SrLa2Bi9 (P4/mmm) by DFT-PBEsol => near-Fermi-level density of states (DOS, window half-width ≈ 0.4 eV) 0.526 states/eV per atom
Pt5SnSb (P4/mmm), neutral Pt vacancy (10-fold site), 28-atom cell by BEEF-vdW => near-Fermi-level density of states (DOS, window half-width ≈ 0.4 eV) 0.390 states/eV per atom
hexagonal CoNb (P6_3/mmc), neutral missing niobium atom (16-fold site), 36-atom cell by DFT-PBEsol => near-Fermi-level density of states (DOS, window half-width ≈ 0.4 eV) 1.205 states/eV per atom
orthorhombic Cu3Hg3AgPt (Pmmm) by DFT-HSE06 => near-Fermi-level density of states (DOS, window half-width ≈ 0.4 eV) 0.266 states/eV per atom
orthorhombic W3TaSe8 (Pmm2) by r²SCAN+rVV10 => near-Fermi-level density of states (DOS, window half-width ≈ 0.4 eV) 0.259 states/eV per atom
monoclinic Ru9Sc18Mg25Ca2 (Pm), far pair by DFT-r2SCAN => near-Fermi-level density of states (DOS, window half-width ≈ 0.4 eV) 0.425 states/eV per atom, pair binding energy (negative = bound) 0.103 eV
orthorhombic AlGa4Y (Pmma) by DFT-r2SCAN => near-Fermi-level density of states (DOS, window half-width ≈ 0.4 eV) 0.332 states/eV per atom
cubic Cu4AuHf (F-43m), niobium atom occupying a hafnium lattice site, 1 in 4 by DFT-PBEsol => near-Fermi-level density of states (DOS, window half-width ≈ 0.4 eV) 0.443 states/eV per atom
tetragonal NiPtNb2 (I4/mmm), neutral niobium-on-nickel antisite, 36-atom cell by r²SCAN+rVV10 => near-Fermi-level density of states (DOS, window half-width ≈ 0.4 eV) 0.727 states/eV per atom
triclinic Zr4YO9 (P1), neutral missing oxygen atom (site 9 of 9), 28-atom cell by vdW-DF-cx => near-Fermi-level density of states (DOS, window half-width ≈ 0.4 eV) 0.187 states/eV per atom
rhombohedral Zr2B (R-3m), carbon atom occupying a boron lattice site, 1 in 8 by DFT-PBEsol => near-Fermi-level density of states (DOS, window half-width ≈ 0.4 eV) 0.689 states/eV per atom
rhombohedral Bi3Y8SbTe4 (R-3m) by r²SCAN+D3(BJ) => near-Fermi-level density of states (DOS, window half-width ≈ 0.4 eV) 0.400 states/eV per atom
rock-salt TiN (Fm-3m) by OFR2 => near-Fermi-level density of states (DOS, window half-width ≈ 0.4 eV) 0.409 states/eV per atom
Y2Pd5Ag (I4/mmm), neutral Y-on-Pd antisite (next to 8 Pd and 4 Y), 32-atom cell by DFT-r2SCAN => near-Fermi-level density of states (DOS, window half-width ≈ 0.4 eV) 0.276 states/eV per atom
Ti3C2Si (P63/mmc) by DFT-PBEsol => near-Fermi-level density of states (DOS, window half-width ≈ 0.4 eV) 0.297 states/eV per atom
Fe5Co3NiPd (Cm) by SCAN+rVV10 => near-Fermi-level density of states (DOS, window half-width ≈ 0.4 eV) 0.786 states/eV per atom, spin polarization near EF -65.33 %, largest atomic spin magnetic moment 3.081 μB
monoclinic Al2AsSb (Cm), phosphorus atom occupying an antimony lattice site (site 2 of 3), 1 in 8 by MS-PBEl => near-Fermi-level density of states (DOS, window half-width ≈ 0.4 eV) 0.281 states/eV per atom
monoclinic Sn3ZrSe8 (P2/m), indium atom occupying a tin lattice site (site 1 of 2), 1 in 9 by HISS => near-Fermi-level density of states (DOS, window half-width ≈ 0.4 eV) 0.374 states/eV per atom
AlB2-type vanadium diboride, chromium atom occupying a vanadium lattice site, 1 in 8 by DFT-r2SCAN => near-Fermi-level density of states (DOS, window half-width ≈ 0.4 eV) 0.379 states/eV per atom
TaCo8 (I4/mmm) by BEEF-vdW => near-Fermi-level density of states (DOS, window half-width ≈ 0.4 eV) 1.145 states/eV per atom, spin polarization near EF -64.78 %, largest atomic spin magnetic moment 1.429 μB
tetragonal CoZr2 (I4/mcm) by WC => near-Fermi-level density of states (DOS, window half-width ≈ 0.4 eV) 1.134 states/eV per atom
tetragonal LaBaSb (I4/mmm) by r²SCAN+SOC => near-Fermi-level density of states (DOS, window half-width ≈ 0.4 eV) 1.053 states/eV per atom
tetragonal Al8NiSc2 (P4/mmm), neutral nickel-on-aluminum antisite (site 3 of 3), 44-atom cell by TASK => near-Fermi-level density of states (DOS, window half-width ≈ 0.4 eV) 0.272 states/eV per atom
TaSiGe2 (P-4m2) by DFT-PBEsol => near-Fermi-level density of states (DOS, window half-width ≈ 0.4 eV) 0.729 states/eV per atom